Simulation summary

compound & space group & method & result \\
\hline
CsPtUSe$_3$ & Cmcm, No. 63 & r2SCAN+rVV10 & abs(m$_{spin}$) on U (SOC) 1.63 μB \\
Cs2(OH)At & P21/m & r2SCAN shifted to the HSE06 gap + SOC & n$_∞$ 1.77; electronic part of the relative permittivity (ε$_{el}$) 3.12; refractive index at 589 nm 1.82; double refraction at long wavelengths 0.017; birefringence at 589 nm 0.015; Abbe value 19 \\